First-principles data

* rhombohedral Co₃Ni₂ (R3̄m, no. 166): r2SCAN meta-GGA enthalpy of formation -0.01 eV per atom
* tetragonal BaMn₂Ge₂ (I4/mmm, no. 139), (101) face, t_film = 11.5 Å: DFT (PBEsol) surface formation energy 1.19 J/m2
* orthorhombic BaTeS₃ (Pnma, no. 62), (001) face, t_film = 5.5 Å: SG4 electron affinity (EA) 2.69 eV
* Sr2ScSbO6 (P21/c), (010) surface, 11.4 Å film: HSE12s theoretical electronic band gap 4.15 eV
* tetragonal TiTaAl₄ (I4̄m2, no. 119), neutral Vac_Al (next to 8 Al and 4 Ta), 24-atom supercell, referenced to the pure elements: DFT (PBEsol) ΔE_f 1.72 eV
* cubic FrK₂As (Fm3̄m, no. 225), Se_As, substitution level 1/8: r2SCAN meta-GGA theoretical widest band gap in the vicinity of the Fermi level 0.926 eV, theoretical energy of the lowest unoccupied state relative to the highest occupied state 0.000 eV
* trigonal V₃W₄C₂N₅ (P3m1, no. 156), Si_C (site 1 of 2), 25% Si-doped: rev-vdW-DF2 density of states N(E) averaged over approximately E_F ± 0.4 eV 0.376 states/eV per atom
* CsHg2TlSe4 (I222): LAK (remark: doubtful) m_h* (harmonic average over directions) 1.477 m0